| Crystal | Space group | Case | Method | Holes' density-of-states mass on HSE06's bands [mₑ] |
|---|---|---|---|---|
| α-MgH2 | P4_2/mnm | carriers: holes | PBEsol, with HSE06's band energies | 8.83 |